First-principles data

| Compound | Symmetry | Case | expt. | Method | Remark | Result |
|---|---|---|---|---|---|---|
| titanium | Fm3̄m, No. 225 | - | Ti (P63/mmc): shear modulus 43.8 GPa (293 K), Young's modulus 115.7 GPa (293 K) | PET-MAD-S 1.6 (machine-learned potential) | - | modulus of rigidity (Hill average) 20.20 GPa; VRH Young's modulus 56.21 GPa; single-crystal elastic constant C11 94.56 GPa; single-crystal elastic constant C12 81.69 GPa; single-crystal elastic constant C44 41.32 GPa |
| cubic perovskite lead metastannate | - | uniaxially strained by -1% along [001] | - | vdW-DF-C09 | - | conduction-band effective mass 0.23 m0 |
| delta-tungsten mononitride | P6̄m2, No. 187 | -3% biaxial strain parallel to (0001) | - | DFT-PBEsol | - | N(E) within ~0.2 eV of E_F 0.493 states/eV per atom; ⟨v_F⟩ 7.520 10⁵ m/s; strain energy 40.39 meV per atom; average in-plane stress (σ_xx + σ_yy)/2 (tensile > 0) -23.20 GPa |
| KWN2F | P4/mmm | - | - | PET-MAD-S 1.6 (machine-learned potential) | - | volume per atom 13.2 Å3/atom |
| titanium(III) oxychloride | - | 2D sheet, +1.2% in-plane biaxial strain | - | MACE-MPA-0 (machine-learned potential) | - | strain energy 2.414 meV per atom; mean normal membrane stress (tension positive) 1.451 N/m |
| Nb6AlAs | Pm-3 | - | - | PET-OMAD-S (machine-learned potential) | without LO-TO splitting | ω_max(Γ) 288 cm^-1 |
| BaPbZr2O6 | Pmm2 | -1% uniaxial strain along [010] | - | HSE06@PBE | doubtful: the k-points may have missed a band edge, or a crossing of bands | computed minimum direct energy gap 5.348 eV |
| Ge₂Pt₇Si₂ | P3m1, No. 156 | - | - | DFT (LDA) | - | ρ_calc 15.06 g/cm³; average nearest-neighbour interatomic distance 2.432 Å; unit-cell edge length a 3.913 Å; lattice parameter c 13.03 Å; average first-shell bond length around the Pt site 2.868 Å |